Computed values

SCAN+rVV10 predicts that hexagonal CTa2Zr in P63/mmc (same cell size and shape as ZrW2C) has a density of states within about 0.2 eV of the Fermi level of 0.787 states/eV per atom.